{"compound": "molybdenum", "space_group": "Im-3m", "system": "Al dissolved", "method": "r²SCAN", "remark": "this method missed its lab check on differences between solutes", "Q_vac (equilibrium, from the most stable site) [eV]": 4.52}
{"compound": "antipolar Pbca HfO2 doped with 50 cat.% Zr that successively fills adjacent cation planes perpendicular to the b axis of the polar phase", "system": "variable-cell relaxation to zero stress, Hf16Zr16O64 supercell", "method": "r2SCAN+rVV10", "V per cation [Å³]": 33.25}
{"compound": "amorphous InGaZnO4 generated with a cooling rate of 270 K/ps", "system": "O atom (bonded to 1 In, 1 Ga and 1 Zn; 2.74 Å from the defect) at an O vacancy holding one H (charge +1; as H on metal; the missing O was bonded to 2 In and 2 Zn; nearest metals In at 1.9 Å, In at 2.4 Å, Zn at 2.8 Å, Zn at 2.8 Å and Zn at 3.0 Å)", "method": "r²SCAN", "remark": "such values missed their lab check; a learned potential made the glass", "¹⁷O quadrupole coupling C_Q (eQV_zz/h) [MHz]": 6.10, "electric field gradient asymmetry parameter": 0.40}
{"compound": "monoclinic hafnium oxide", "space_group": "P21/c", "system": "interstitial boron, total magnetic moment 0 μB for q = +3 and 1 μB for q = +2, metastable configuration at q = +3", "method": "DD-r2SCAN", "remark": "one charge is never the lowest (negative U)", "total mass-weighted distortion ΔQ (+3/+2) [amu^½ Å]": 3.21, "maximum ionic displacement between the +3 and +2 charge states [angstrom]": 0.44}
{"compound": "gaseous Zr(NEt2)4", "system": "name: tetrakis(diethylamido)zirconium", "method": "r2SCAN-D4//ωB97X-D3(BJ)", "remark": "not checked against measurements; more diffuse functions might bind the anion more; the ion is at best metastable", "electron affinity E(optimized neutral) − E(optimized anion) [eV]": -0.18, "vertical photodetachment energy of the anion [eV]": 0.09}
{"compound": "CH3CC(ads) → CH2CC(ads) + H(ads) on CoSi(100) with mixed Co/Si termination", "method": "rev-vdW-DF2", "remark": "not checked against measurements", "energy change of the surface reaction, each species adsorbed on its own [eV]": 0.53}
{"compound": "amorphous-phase Si2N2O", "system": "reaction Si-N + HF → Si-F + H-N of one molecule with one Si-N bond, a single 1.75 Å bond taken as typical, Si under attack has 2 Si–O and 2 Si–N bonds, leaving N bridges 3 Si with angles of 131° and 132° to the attacked bond", "method": "PBE0-D3(BJ) on r2SCAN+rVV10 geometries", "remark": "not checked against measurements; a learned potential made the glass", "insertion energy of the intact molecule from the gas phase to a site beside the bond in the empty glass [eV]": -0.23}
{"compound": "gas-phase reaction HfCl3(OSiH3) → HfCl3 + OSiH3", "method": "ωB97M(2)//PBE0-D3(BJ)", "remark": "not checked against measurements", "reaction enthalpy for bond cleavage at 298 K [kJ mol⁻¹]": 586.1}
{"compound": "α-cristobalite SiO2(101) with 4.9 single silanols per nm²", "system": "band of the wag of SiH2 bonded to two O (mixed with the Si-O stretch of OH bonded to Si; one mode per cell) at the reacting site after the step O-SiH2I* + H2O → O-SiH2(OH)* + HI (earlier: SiH2I2 binds at O-H and loses I as HI), 1.6 nm² cell", "method": "GGA-PBEsol", "remark": "not checked against measurements; the product may have lower forms; rough, from few k-points", "absolute IR intensity A per cell (E ∥ surface, both directions summed) [km/mol]": 230}
{"compound": "single gas-phase pair of neutral Kr and Au atoms", "system": "pair energy minus the sum of the isolated-atom energies, lowest state found", "method": "scalar-relativistic CCSD(T)", "remark": "not checked against measurements", "interaction energy ΔE_int at 0.5 Å [eV]": 3356.0, "interaction energy ΔE_int at 0.6 Å [eV]": 1789.5, "interaction energy ΔE_int at 0.7 Å [eV]": 1037.0, "interaction energy ΔE_int at 0.8 Å [eV]": 629.6, "interaction energy ΔE_int at 0.9 Å [eV]": 387.7, "interaction energy ΔE_int at 1 Å [eV]": 241.2}
{"compound": "H2S adsorbed on fluorinated MgO(111), with 13.1 bridging F per nm²", "system": "coverage 1.09 per nm², intact", "method": "rev-vdW-DF2//r2SCAN+rVV10", "remark": "not checked against measurements", "adsorption energy, negative when adsorption is favourable [eV]": -0.12}
{"compound": "isolated slab with 3 metal-atom layers built from bulk P21/c Hf0.5Zr0.5O2 in the (110) orientation", "system": "Hf and Zr ordered on alternating planes, unpassivated", "method": "r2SCAN on r2SCAN+rVV10 geometries", "remark": "not checked against measurements; it may have no barrier to the lower form; only metastable", "surface energy γ (mean of both faces) [J/m²]": 1.9, "ΔE vs. bulk monoclinic (P21/c) [meV per cation]": 1517.9, "vacuum-level difference ΔE_vac between the two sides (absolute value) [eV]": 0.04}